| compound | system | functional | remark | initial-state O 1s core-level binding energy shift relative to the O average in the defect-free film [eV] | O 1s binding energy shift in the initial-state approximation, relative to the same atom without the defect [eV] |
|---|---|---|---|---|---|
| amorphous In-Ga-Zn oxide (In:Ga:Zn = 3:1:1) | O atom (bonded to 3 In and 1 Zn; 3.37 Å from the defect) at an O vacancy (charge 0; the missing O was bonded to 3 In and 1 Zn; nearest metals In at 2.0 Å, In at 2.1 Å, Zn at 2.5 Å, In at 2.7 Å and Zn at 2.9 Å) | r2SCAN | not checked against measurements; a learned potential made the glass; it may ionize in a larger cell; with the core hole its sign may differ | -0.02 | -0.18 |
| amorphous In-Ga-Zn-O (In:Ga:Zn = 2:3:1) | O atom (bonded to 1 In, 1 Ga and 2 Zn; 2.70 Å from the defect) at an O vacancy (charge +2; the missing O was bonded to 2 In, 1 Ga and 1 Zn; nearest metals In at 2.0 Å, Zn at 2.0 Å, In at 2.4 Å, Ga at 2.6 Å and Ga at 3.6 Å) | r2SCAN | not checked against measurements; a learned potential made the glass; without the cell's charged background, about 0.2 eV higher per unit of positive charge; with the core hole its sign may differ | 0.83 | 0.13 |
| amorphous In-Zn oxide (In:Zn = 1:3) | O atom (bonded to 1 In and 3 Zn; 2.90 Å from the defect) at an O vacancy holding one H (charge -1; as H on metal; the missing O was bonded to 1 In and 3 Zn; nearest metals In at 1.7 Å, Zn at 1.9 Å, Zn at 2.0 Å, Zn at 2.2 Å and Zn at 3.1 Å) | r2SCAN | not checked against measurements; a learned potential made the glass; it may ionize in a larger cell; metals trap two of the electrons, and in HSE06 such forms are almost never as stable as charge +1; without the cell's charged background, about 0.2 eV higher per unit of positive charge; with the core hole its sign may differ | -0.58 | -0.17 |
| amorphous Ga-Zn oxide (Ga:Zn = 5:1) | O atom (bonded to 2 Ga and 1 Zn; 3.47 Å from the defect) at an O vacancy holding two H (charge 0; as two H on metals; the missing O was bonded to 2 Ga and 1 Zn; nearest metals Ga at 1.7 Å, Ga at 1.9 Å, Zn at 2.0 Å, Ga at 3.0 Å and Ga at 3.2 Å) | r2SCAN | not checked against measurements; a learned potential made the glass; with the core hole its sign may differ | -0.29 | -0.20 |